(11-20) ordered In0.5Al0.5P0.5As0.5 surface [P3m1], 6.1-Å-thick slab | HSE06 | CBM depth below vacuum: 4.17 eV
MgSiO3 [C2/m], Al_{Si}, Al doping level: 16.7% | PBEsol | cell parameter a: 10.73 Å | unit-cell parameter b: 2.809 Å | cell parameter along the c axis: 6.326 Å | d_avg (doped site to nearest atom): 1.774 Å | per-atom volume change ΔV/V_0: 0.598 %
PbSiC2 [P3m1] | PET-OMat-S (machine-learned potential) | formation enthalpy: 0.86 eV/atom
ordered Cd0.5Zn0.5Te [P3m1], Te_{i}[0], 36-atom supercell | HSE06 | calculated largest eigenvalue gap in the neighborhood of the Fermi level: 1.341 eV | calculated E_LUMO − E_HOMO: 1.341 eV